ωB97X-D3(BJ) run on gas-phase oxidative-addition pathway from Co(CH2CHCH2)(CO)2 + CH3OH to CoH(CH2CHCH2)(CH3O)(CO)2 (remark: a species has a lower, rearranged form; the path may end in a higher isomer of the product) finished: internuclear distance R(O-H) of the ruptured bond in the reaction product = 3.42 angstrom, O–H Mayer bond order in the product (broken bond) = 0.03, newly formed Co–O bond distance in the product = 1.95 angstrom, Mayer bond order of the new Co-O bond in the product = 0.70, newly formed Co–H bond distance in the product = 1.47 angstrom, Mayer bond order of the new Co-H bond in the product = 0.81